Computed values

Formula  Space group  Theory  Result
CaMg6In4  P-6m2  DFT (r2SCAN)  spectral width of the indefinite-permittivity range 0.00 eV; average interband ε₂ between 800 and 2500 nm 50
La3GaSi2  Pnma  DFT (r2SCAN)  principal EFG component Vzz at the Ga site -4.07 ×10²¹ V/m²; gallium electric field gradient (EFG) asymmetry parameter 0.10; magnitude of the Ga quadrupole coupling constant 16.8 MHz; max. NQR freq. (Ga) 8.43 MHz